Computed values

Task: estimate the r2SCAN result for monoclinic Al$_3$Mg$_4$ (C2/m).
Answer: resistivity times mean free path along worst axis 10.9 ×10⁻¹⁶ Ω m²

Q: What does r2SCAN give for monoclinic Mn$_2$V$_6$W (C2/m)?
A: The resistivity times mean free path along worst axis is 11.5 ×10⁻¹⁶ Ω m².

Task: estimate the r2SCAN result for tetragonal Al$_5$MnRh$_4$ (P4/mmm).
Answer: resistivity times mean free path along worst axis 24.8 ×10⁻¹⁶ Ω m² and spin polarisation of current 17 %

Task: estimate the r2SCAN result for tetragonal Al$_2$CoHf$_2$Ir$_2$Mg (P$\bar{4}$m2).
Answer: resistivity times mean free path along worst axis 29.7 ×10⁻¹⁶ Ω m²

Q: What does r2SCAN give for orthorhombic LaZr$_2$ (Cmcm)?
A: The resistivity times mean free path along worst axis is 77.4 ×10⁻¹⁶ Ω m².

Q: What does r2SCAN give for rhombohedral FePdPt$_2$ (R3m)?
A: The resistivity times mean free path along worst axis is 17.7 ×10⁻¹⁶ Ω m² and the spin polarisation of current is 6 %.

Task: estimate the r2SCAN result for monoclinic In$_3$La$_2$Zn (Cm).
Answer: resistivity times mean free path along worst axis 44.3 ×10⁻¹⁶ Ω m² and spin polarisation of current 39 %

Task: estimate the r2SCAN result for La2ScPt2 (P4/mbm).
Answer: resistivity times mean free path along worst axis 19.7 ×10⁻¹⁶ Ω m² and spin polarisation of current -1 %

Q: What does r2SCAN give for tetragonal B$_2$CNi$_2$Y (I4/mmm)?
A: The resistivity times mean free path along worst axis is 11.8 ×10⁻¹⁶ Ω m².

Task: estimate the r2SCAN result for tetragonal AgAu$_5$Nb$_4$ (P4/mmm).
Answer: resistivity times mean free path along worst axis 33.1 ×10⁻¹⁶ Ω m²

Task: estimate the r2SCAN result for orthorhombic GaTi$_2$Zn$_2$ (Cmmm).
Answer: resistivity times mean free path along worst axis 15.0 ×10⁻¹⁶ Ω m²

Task: estimate the r2SCAN result for Mg5Ir (C2/m).
Answer: resistivity times mean free path along worst axis 22.3 ×10⁻¹⁶ Ω m²

Task: estimate the r2SCAN result for Sr2ZnIn4Ga3 (P-4m2).
Answer: resistivity times mean free path along worst axis 61.1 ×10⁻¹⁶ Ω m²

Q: What does r2SCAN give for tetragonal CN$_4$Ti$_8$ (P$\bar{4}$m2)?
A: The resistivity times mean free path along worst axis is 18.8 ×10⁻¹⁶ Ω m².

Q: What does r2SCAN give for tetragonal Ga$_2$InZr (P4/mmm)?
A: The resistivity times mean free path along worst axis is 12.0 ×10⁻¹⁶ Ω m².

Task: estimate the r2SCAN result for SrMg2PtAu (I4mm).
Answer: resistivity times mean free path along worst axis 17.2 ×10⁻¹⁶ Ω m²

Task: estimate the r2SCAN result for La2Au12Al7 (P-6).
Answer: resistivity times mean free path along worst axis 28.0 ×10⁻¹⁶ Ω m²

Q: What does r2SCAN give for orthorhombic IrNi$_2$Rh (Pmm2)?
A: The resistivity times mean free path along worst axis is 9.51 ×10⁻¹⁶ Ω m².

Task: estimate the r2SCAN result for rhombohedral PdRh$_2$Y$_4$ (R$\bar{3}$m).
Answer: resistivity times mean free path along worst axis 17.6 ×10⁻¹⁶ Ω m²

Task: estimate the r2SCAN result for monoclinic Pd$_4$Si$_2$Sr$_3$ (C2/m).
Answer: resistivity times mean free path along worst axis 102 ×10⁻¹⁶ Ω m²

Q: What does r2SCAN give for YAg6Sn6 (Immm)?
A: The resistivity times mean free path along worst axis is 28.5 ×10⁻¹⁶ Ω m².

Q: What does r2SCAN give for orthorhombic Au$_2$BiP$_2$ (Cmcm)?
A: The resistivity times mean free path along worst axis is 19.9 ×10⁻¹⁶ Ω m².

Q: What does r2SCAN give for trigonal LaMgPt$_2$Si$_2$ (P$\bar{3}$m1)?
A: The resistivity times mean free path along worst axis is 23.0 ×10⁻¹⁶ Ω m².

Task: estimate the r2SCAN result for rhombohedral Au (R$\bar{3}$m).
Answer: resistivity times mean free path along worst axis 8.58 ×10⁻¹⁶ Ω m²